free-standing 2H-MoTe₂ monolayer with In at the Mo site by HSE06 → highest stable charge 0.00 e, lowest stable charge -2 e
dissociation of adsorbed C₂H₄ into 2 adsorbed CH₂ on the Al-terminated RuAl(100) surface by rev-vdW-DF2 (remark: this method missed its lab check) → activation barrier from the adsorbed reactant 2.17 eV, energy of the transition state relative to the gas-phase reactant 1.23 eV
the reaction OH* → H* + O* on Ni-terminated δ-Ni2Si(100) (axes b < a < c) by harmonic transition-state theory on r2SCAN+rVV10//rev-vdW-DF2 (remark: the same calculation in rev-vdW-DF2 missed its lab check on barriers) → log10 of the forward rate constant in s⁻¹ (200 °C) 1.4, log10 of the forward rate constant in s⁻¹ (300 °C) 3.4, log10 of the forward rate constant in s⁻¹ (400 °C) 4.9, log10 of the backward rate constant in s⁻¹ (300 °C, per site at unit coverages) 3.3
alpha-WC by HSE06 (remark: not checked against measurements) → product ρλ of resistivity and mean free path (constant mean free path, along a) 41.1 ×10⁻¹⁶ Ω m², product ρλ of resistivity and mean free path (constant mean free path, along c) 38.7 ×10⁻¹⁶ Ω m², product ρλ of resistivity and mean free path (constant mean free path, averaged over directions) 40.2 ×10⁻¹⁶ Ω m²
the reaction BHF* → BF* + H* on Pt(111) by RPBE//rev-vdW-DF2 (remark: not checked against measurements) → reaction energy (each species adsorbed separately) -1.30 eV
aqueous conversion of [Co(C2H7NO)(H2O)4]²⁺ (octahedral, quartet, ligand bound by 1 alcohol OH and 1 amine N, protonated at coordinated alcohol O) to [Co(C2H7NO)(H2O)5]²⁺ (octahedral, quartet, ligand bound by 1 amine N, protonated at alcohol O), balanced by liquid water; ligand, in any protonation state: ethanolamine by ωB97M-V/SMD//B3LYP-D4 with 12 explicit outer waters and a learned potential's vibrations (remark: not checked against measurements; unsure by about 10 kJ/mol) → standard Gibbs energy change at 25 °C 9.0 kJ/mol
gas-phase dissociation BMe2(OH) → BMe(OH) + CH3 by PBE0-D3(BJ)//ωB97X-D3(BJ) (remark: not checked against measurements) → bond dissociation energy at 0 K 4.28 eV
one oxygen atom introduced into the amorphous Ta₄N structure, in one cell, at the most stable site, with nearby atoms Ta 2.02, Ta 2.05, Ta 2.09, Ta 2.14 Å away by r2SCAN (remark: a most stable site has a host atom moved to another place, and a lower one may have been missed; a learned potential made the glass) → Bader charge of O -1.32 e, rough partial volume of O 10.4 Å³, largest displacement of a host atom (one of N) 1.93 Å
bare NiAl (110) substrate, C atom (bonded to 3 H and C; one of 2 alike) of intact adsorbed acetone, coverage 1.08 per nm² by RPBE ΔSCF on r2SCAN+rVV10 geometries (remark: its lab check passed, but had no case like this) → core-level C 1s binding energy (from the Fermi level, calibrated to one measured line) 284.26 eV
bare m-ZrO₂(1̄11) surface, C atom (bonded to H, 2 C and Ru, and to Zr of the surface) of intact adsorbed Ru(EtCp)2, coverage 0.75 per nm² by HSE06 ΔSCF on r2SCAN+rVV10 geometries (remark: not checked against measurements) → core-level C 1s binding-energy shift (relative to C bonded to H, 2 C and Ru in gaseous Ru(EtCp)2, 1.43, 1.43 and 2.18 Å from its heavy neighbours) -0.04 eV
vapor-phase elimination of atomic Br from InHBr₂ to give InHBr by ωB97M-V//ωB97X-D3(BJ) (remark: not checked against measurements) → bond dissociation energy at 0 K 3.36 eV
Ge(100)-(2×1), with one H on each dimer atom, band of the N-C stretch of CH3 bonded to N (mixed with the skeletal bend at Hf bonded to Ge and three N; N-C stretch of CH2 bonded to C and N; the higher in wavenumber of 2 such; one mode per cell) at the reacting site after the step Ge-H* + Hf(NEtMe)4 → Ge-Hf(NEtMe)3* + HNEtMe, 1.3 nm² cell by r2SCAN+rVV10 (remark: the product may have lower forms) → mean length of the stretching bonds 1.452 Å, Cartesian force constant between the bond's two atoms (along the bond) 19.4 eV/Å², share of the named motion in the band 24 %
Al_Hf–V_O pair at the 180° domain wall lying in the (010) plane of the polar o-phase (Pca2₁) of HfO₂, with the tetragonal pattern kept and the polar layers in register, charge +1, defect at (0, 0, 0) and (-0.25, -0.25, -0.25) of the non-polar parent's cell, 3-fold O site, one defect per 53 Å² of wall by PBEsol on r2SCAN+rVV10 geometries (remark: not checked against measurements; the defect partly reverses its neighbours; the wall slides freely from some places; uncorrected for its images' field, which can attract the wall) → binding energy to the wall (positive if they attract) 0.883 eV
amorphous Al2O3 with 7.2 OH per nm², reaction C3H4F3S* + H* → CF3C2H4SH at a full inhibitor layer of CF3C2H4SH (bound by CF3C2H4SH + OH* → C3H4SF3* + H2O; 2.7 per nm²), 1.11 nm² cell by transition-state theory on HSE06-D3(BJ)//r2SCAN+rVV10 (remark: r2SCAN+rVV10 missed its lab check on layers' densities and losses; one patch of a glass that a learned potential made; the loss may only thin the layer; the slab has a lower form) → log10 of the net rate per site in s⁻¹, ignoring competing reactions (150 °C) 6.6, log10 of the net rate per site in s⁻¹, ignoring competing reactions (250 °C) 8.9, log10 of the net rate per site in s⁻¹, ignoring competing reactions (350 °C) 10.4, log10 of the net rate per site in s⁻¹, ignoring competing reactions (450 °C) 11.3
ZrBr4 adsorbed on α-cristobalite SiO2(101) with 4.9 single silanols per nm², coverage 0.61 per nm², intact by ωB97M-V//r2SCAN+rVV10 (remark: the same calculation in r2SCAN+rVV10 missed its lab check) → adsorption energy (negative if bound) -1.23 eV
the aqueous equilibrium [MoO2(OH)2(H2O)] + C6H6O2 ⇌ [MoO2(C6H5O2)(OH)(H2O)] + H2O, ligand, in any protonation state: catecholate by PBE0-D3(BJ)/SMD//B3LYP-D4 with 12 explicit outer waters (remark: not checked against measurements, and ωB97M-V/SMD's mean absolute error on binding constants is 1.8 log units) → log10 of the equilibrium constant at 25 °C 7.0